Simulation summary

An isolated sheet of nickel phosphorus triselenide (NiPSe$_3$) (C2/m) (2 layers) was studied in r2SCAN (remark: not the ground state), where its magnetic moment per atom equals 0.4 μB per atom.

Within PET-OMat-S (machine-learned potential), a neutral ruthenium vacancy (next to 12 Mn, 3 Nb and 1 Ru) in Mn$_8$NbRu$_3$ (P3m1) (36-atom cell, from the pure elements) is found to have a defect formation energy of 3.5 eV.

Within HSE06, a phosphorus atom occupying an arsenic lattice site in AsBaIn (Pnma) (12.5% P) is found to have a DOS within ~0.4 eV of E$_F$ of 0.139 states/eV per atom.

Within PBEsol, a film with its surfaces parallel to the (0001) planes of iron (Fe) (about 8 Å thick) is found to have a work function φ of 5.3 eV.

Within PBEsol, AsOPTh$_2$ (P2/m) is found to have a mean atomic volume of 23 Å³ per atom.

Within HSE06, the (0 1 0) surface of Pb$_3$S$_2$Se (P2$_1$/m) (4.2 Å film) is found to have a calculated band gap E$_g$ of 2.3 eV.

Within PBEsol, the (11$\bar{2}$0) surface of As$_2$CdSn$_2$ (R$\bar{3}$m) (4.0 Å film) is found to have a DOS within ~0.2 eV of E$_F$ of 0.448 states/eV per atom.

Within rev-vdW-DF2, the (1 0 0) surface of C$_4$NbTa$_2$Ti (I$\bar{4}$m2) (11.0 Å film) is found to have a calculated band gap E$_g$ of 0.0 eV.

A nickel atom occupying a copper lattice site (next to 8 Au and 4 Zn) in Au$_4$Cu$_3$Zn (C2/m) (1 in 12) was studied in HSE06, where its DOS within ~0.4 eV of E$_F$ equals 0.258 states/eV per atom.

Within HSE06, a hafnium atom occupying a zirconium lattice site in BiGaZr$_6$ (Pm$\bar{3}$) (1 in 24) is found to have a DOS within ~0.4 eV of E$_F$ of 0.953 states/eV per atom.

Pb$_7$SSe$_2$Te$_4$ (P1) was studied in HSE12s, where its calculated maximum gap around the Fermi energy equals 0.685 eV and its calculated highest occupied to lowest unoccupied eigenvalue gap equals 0.685 eV.

Br$_6$Rb$_2$Re (Fm$\bar{3}$m) was studied in r2SCAN (remark: not the ground state), where its magnetic moment per atom equals 0.3 μB per atom.